Computed values

| Crystal | Case | Functional | Remark | O-vacancy filling reaction energy vs. ½N2 (q_empty = 0, q_filled = -1, E_F at CBM, favorable below zero) [eV] | O-vacancy filling reaction energy vs. ½N2 (q_empty = +2, q_filled = -1, E_F at CBM, favorable below zero) [eV] |
|---|---|---|---|---|---|
| one N atom replacing one O atom in a-InGaZnO4 at a reduced density of 5.53 g/cm³ | O site originally coordinated by Zn (1.98 Å) and three In (2.15, 2.40 and 2.40 Å) | HISS | a learned potential made the glass; not checked against measurements, and a related check on crystals missed; one site in one model | 1.23 | 0.63 |